| Compound | Space group | Theory | Result |
|---|---|---|---|
| C11H13CuNO6 | P21 | r2SCAN+rVV10 | principal component of the electric field gradient at the nitrogen site -6.04 ×10²¹ V/m²; electric field gradient asymmetry η at the nitrogen nucleus 0.62; N quadrupolar coupling magnitude 2.98 MHz; highest N NQR frequency 2.70 MHz; principal component of the electric field gradient at the copper site -12.7 ×10²¹ V/m²; electric field gradient asymmetry η at the copper nucleus 0.18 |
| Cs2Ce2PuSe6 | C2/m | r2SCAN+rVV10 | principal component of the electric field gradient at the cesium site -10.2 ×10²¹ V/m²; electric field gradient asymmetry η at the cesium nucleus 0.03; Cs quadrupolar coupling magnitude 0.846 MHz; highest Cs NQR frequency 0.181 MHz |
| hexagonal La3ZnAlSe7 | P6_3, No. 173 | r2SCAN+rVV10 | principal component of the electric field gradient at the lanthanum site 7.48 ×10²¹ V/m²; electric field gradient asymmetry η at the lanthanum nucleus 0.88; La quadrupolar coupling magnitude 37.2 MHz; highest La NQR frequency 7.32 MHz; principal component of the electric field gradient at the zinc site 14.8 ×10²¹ V/m²; electric field gradient asymmetry η at the zinc nucleus 0.00 |
| orthorhombic CsTl2Sn2Cl7 | Imm2, No. 44 | r2SCAN+rVV10 | principal component of the electric field gradient at the tin site -11.9 ×10²¹ V/m²; electric field gradient asymmetry η at the tin nucleus 0.23 |
| Ta2NbIn | P4/mmm | DFT (r2SCAN) | principal component of the electric field gradient at the tantalum site -9.45 ×10²¹ V/m²; electric field gradient asymmetry η at the tantalum nucleus 0.00; Ta quadrupolar coupling magnitude 725 MHz; highest Ta NQR frequency 155 MHz; principal component of the electric field gradient at the niobium site 10.1 ×10²¹ V/m²; electric field gradient asymmetry η at the niobium nucleus 0.00 |
| MoFe2Ni9 | P4/mmm | DFT (r2SCAN) | principal component of the electric field gradient at the molybdenum site 3.57 ×10²¹ V/m²; electric field gradient asymmetry η at the molybdenum nucleus 0.00; Mo quadrupolar coupling magnitude 1.90 MHz; highest Mo NQR frequency 0.569 MHz; principal component of the electric field gradient at the iron site -0.21 ×10²¹ V/m²; electric field gradient asymmetry η at the iron nucleus 0.00 |
| NaVCl2F4 | C2/m | DFT (r2SCAN) | principal component of the electric field gradient at the sodium site 1.39 ×10²¹ V/m²; electric field gradient asymmetry η at the sodium nucleus 0.00; Na quadrupolar coupling magnitude 3.49 MHz; highest Na NQR frequency 1.74 MHz; principal component of the electric field gradient at the vanadium site 5.75 ×10²¹ V/m²; electric field gradient asymmetry η at the vanadium nucleus 0.00 |
| triclinic C10H13NO3 | P-1, No. 2 | r2SCAN+rVV10 | principal component of the electric field gradient at the nitrogen site 4.57 ×10²¹ V/m²; electric field gradient asymmetry η at the nitrogen nucleus 0.52; N quadrupolar coupling magnitude 2.26 MHz; highest N NQR frequency 1.99 MHz |